Simulation summary

formula & space group & method & intraband plasma frequency [eV] & square root of the mean-square Fermi velocity [×10⁵ m/s] & resistivity–mean free path product (ρλ) [×10⁻¹⁶ Ω m²] & plasma frequency along the direction where it is lowest [eV] & ħω_p (max) [eV] & resistivity–mean free path product along the best axis [×10⁻¹⁶ Ω m²] \\
\hline
Y5CoZn4 & P4/mmm, no. 123 & DFT (r2SCAN) & 3.23 & 3.47 & 17.4 & 2.06 & 3.68 & 13.9 \\
YAgAuSi2 & I-4m2, no. 119 & DFT (r2SCAN) & 4.60 & 8.73 & 20.7 & 4.34 & 4.73 & 20.6 \\
La2IrSn4 & Amm2 & DFT (r2SCAN) & 3.28 & 4.71 & 23.0 & 2.03 & 3.86 & 16.7 \\
Y3RhO & Cmcm & DFT (r2SCAN) & 2.32 & 2.61 & 26.6 & 1.53 & 2.68 & 19.5 \\
Ti11Rh4Pd9 & Cmmm & DFT (r2SCAN) & 2.19 & 2.18 & 24.2 & 1.84 & 2.57 & 18.8 \\
Pd7Cu4Zn & P-3m1, no. 164 & DFT (r2SCAN) & 4.06 & 4.63 & 15.7 & 3.64 & 4.80 & 13.4 \\
Y3CoGa3Ge2 & P-62m & DFT (r2SCAN) & 2.74 & 4.68 & 32.0 & 2.61 & 3.00 & 27.2 \\
Sr4Fe3O10 & I4/mmm & r²SCAN+U & 2.59 & 5.29 & 45.1 & 0.56 & 3.14 & 30.9 \\
LaRhP & I41md, no. 109 & DFT (r2SCAN) & 3.20 & 4.05 & 20.2 & 2.64 & 3.44 & 17.5 \\
infinite-layer SrCuO2 & P4/mmm & DFT (r2SCAN) & 0.51 & 1.74 & 357 & 0.02 & 0.63 & 238 \\
Y4Mg3Rh2 & P2/m & DFT (r2SCAN) & 3.12 & 3.52 & 19.0 & 2.82 & 3.48 & 16.7 \\
Pd3Pt4Zn2 & C2/m, no. 12 & DFT (r2SCAN) & 5.44 & 4.55 & 8.38 & 3.68 & 6.67 & 5.73 \\